* Ru(0001) slab with an ordered (2×2) overlayer of O adatoms in threefold hcp positions (¼ monolayer), Cl atom (bonded to 3 Ru of the surface) of reacted SOCl2 (split into OS (on Ru) and 2 × Cl (on Ru)), surface concentration Γ = 0.99 nm⁻²: PBEsol ΔSCF on r2SCAN+rVV10 geometries (remark: other products may be lower) Cl 2p3/2 core-electron binding energy (CEBE) from E_F on a scale anchored to one measured line 198.57 eV